Calculated properties

Within PET-OMat-S (machine-learned potential), PbPd5 in R32, no. 155 is found to have a cell volume per atom of 16.6 Å^3/atom.